Computed values

clean ruthenium (0001) surface, reaction Ru(tmm)(CO)3 → Ru(tmm)(CO)2* + CO* (Ru(tmm)(CO)3 = tricarbonyl(trimethylenemethane)ruthenium) at a full inhibitor layer of 3-hexyne (bound by hexyne → C6H9* + ½ H2; 3.2 per nm²), less one molecule per cell,, lateral cell area 1.57 nm², under 10 Pa of gas | transition-state theory on optB88-vdW//r2SCAN+rVV10 (remark: not checked against measurements; from a constrained structure, not a true saddle; the inhibitors move aside, over an unknown barrier; the top may be a constrained point on the way into the layer; with estimated vibrations) | log10(r$_{net}$ / s⁻¹) per site at 150 °C, competing reactions neglected: -11.9 | log10(r$_{net}$ / s⁻¹) per site at 250 °C, competing reactions neglected: -9.8 | log10(r$_{net}$ / s⁻¹) per site at 350 °C, competing reactions neglected: -8.3
gas-phase dissociative electron attachment e⁻ + BMe2I → BMe2 + I⁻ | PBE0-D3(BJ)//ωB97X-D3(BJ) (remark: not checked against measurements) | thermochemical threshold at 0 K: 0.72 eV
unsaturated bond on a Ga atom bonded to three N atoms, close to the interface of SiO$_{2}$ on the polar faces of GaN, 0.7 Å into the GaN from interface 1, the Ga face, (0001), of GaN against SiO2, total charge 0, reaction: Ga• + NH3 → Ga-NH2 + H | HISS (remark: one path at one site in one model; the dangling bond's spin starts on another atom; the released atom ends up bonded, not free; not checked against measurements) | activation energy of the forward reaction: 1.38 eV | E$_{a}$,rev: 0.07 eV | energy difference between final and initial states, E$_{f}$ − E$_{i}$: 1.31 eV
isolated neutral Ag–Bi diatomic system, lowest state found, impact parameter b = 0, vs. E$_{cm}$ | scalar-relativistic MP2 (remark: not checked against measurements) | internuclear separation at closest approach for E = 300 eV: 1.025 Å | internuclear separation at closest approach for E = 1000 eV: 0.768 Å
substitutional Nb at the Si site 2.5 Å below the Ni/Si-terminated NiSi(111) surface, axis convention b < a < c | rev-vdW-DF2 (remark: a whole plane shifted sideways, so it may depend on the slab's size) | h_Nb above the clean-surface top atomic plane: -1.88 Å | off-center displacement of Nb: 0.66 Å | nearest Nb–Ni separation: 2.40 Å | nearest Nb–Si separation: 2.66 Å | Bader effective charge of Nb: 1.11 e | largest atomic displacement in the host lattice: 0.84 Å
bare TiN(100), reaction MoO2Cl2 → MoO2Cl* + Cl* at a full inhibitor layer of acetylacetone (enol) (bound by Hacac → C5H7O2* + ½ H2; 3.4 per nm²), 1.78 nm² cell, gas at 10 Pa | transition-state theory on optB88-vdW//r2SCAN+rVV10 (remark: not checked against measurements; the adsorbed precursor is ionized, so this holds only at about one per cell; with estimated vibrations) | Arrhenius parameter E$_{a}$ for the rate constant from the adsorbed state at 400 °C: 1.39 eV | log10 k$_{fwd}$ (k$_{fwd}$ in s⁻¹, adsorbed reactant) at 400 °C: 0.2 | log10(forward TOF / s⁻¹) at 400 °C, without the back reaction: -5.2
monoclinic HfO$_{2}$, nitrogen-nitrogen pair (NO–NO), charge +3, spin 1/2, on the O site with 3 Hf at a mean 2.08 Å and the O site with 3 Hf at a mean 2.08 Å, about C1 symmetry, nucleus: Hf with 5 O at 2.00 to 2.11 Å and 2 N at 2.28 to 2.33 Å, 2.28 Å from the atom with the most spin | HSE | Voronoi atomic spin population ρ: 0.065 electrons | spin-up minus spin-down p occupation in the atom's PAW sphere: 0.004 electrons | atomic d spin population ρ$_{d}$ (PAW sphere): 0.048 electrons
InGaZnO$_{4}$ [P2/m], oxygen interstitial (O$_{\mathrm{i}}$), Ga and Zn ordered in rows, charge +1, spin 1/2, about Cs symmetry, nucleus: In with 6 O at 2.09 to 2.27 Å, 2.99 Å from the atom with the most spin, mean of 2 alike | HSE (remark: the state is in doubt) | NQCC of ¹¹⁵In: 189 MHz | EFG asymmetry (V$_{xx}$ − V$_{yy}$)/V$_{zz}$: 0.67 | Voronoi atomic spin population ρ: 0.004 electrons | PAW-sphere s spin population of the atom: -0.002 electrons | spin-up minus spin-down p occupation in the atom's PAW sphere: 0.001 electrons | atomic d spin population ρ$_{d}$ (PAW sphere): 0.007 electrons
diffusion of the Al vacancy along the Σ5 (210)[001] symmetric tilt grain boundary in CsCl-type RuAl | GGA-PBEsol (remark: not checked against measurements; not relaxed in its magnetic state) | excess migration barrier over bulk for the easiest direction: -1.13 eV | migration barrier in the easiest direction minus the bulk's, plus the segregation energy: -2.32 eV
4H-SiC, nitrogen-arsenic pair (N$_{\mathrm{i}}$–As$_{\mathrm{Si}}$), 4H polytype, charge +1, spin 1/2, on the quasi-cubic site of Si, about C1 symmetry, nucleus: Si with 1 N at 1.72 Å and 3 C at 1.84 to 1.91 Å, 2.52 Å from the atom with the most spin, mean of 2 alike | HSE | Voronoi atomic spin population ρ: 0.024 electrons | PAW-sphere s spin population of the atom: 0.008 electrons | spin-up minus spin-down p occupation in the atom's PAW sphere: 0.011 electrons | atomic d spin population ρ$_{d}$ (PAW sphere): 0.007 electrons
YCoSi2 [Cmcm], r2SCAN structure, axes c < a < b | LAK + Boltzmann transport with a constant mean free path (remark: the same calculation in r2SCAN missed its lab check; so anisotropic that a polycrystal's value can lie far from the mean) | apparent charge-carrier density from the modulus of the mean Hall constant at 295 K: 3.72 ×10²² cm⁻³ | Hall mobility at 295 K divided by the mean free path in nm: 1.30 cm2/V·s
aqueous hydrolysis of the Si-N bond of Si(NHSiH$_{3}$)$_{2}$(OH)-NHSiH$_{3}$ (Si3N4 cluster model) assisted by F⁻, microsolvated by 3 extra waters, 1 mol/L etchant, associative route | r2SCAN-D4/SMD//B3LYP-D4 (remark: this method missed its lab check) | G(product complex) − G(separated reactants) at 25 °C: -26.4 kJ/mol